Simulation summary

| Compound | Space group | System | Theory | Remark | Result |
|---|---|---|---|---|---|
| CdHgTe2 | P3m1 | +2% biaxial strain in the (0001) plane, other dimensions held | TPSS | - | energy difference ΔE with respect to the unstrained lattice 6.985 meV/atom; average in-plane stress (tensile positive) 1.475 GPa |
| GaAlNP | Pmm2, orthorhombic | (010)-plane biaxial strain: +1%, cell clamped out of plane | rVV10 | doubtful | mean density of states in a window of roughly ±0.2 eV centred on EF 0.031 states/eV per atom |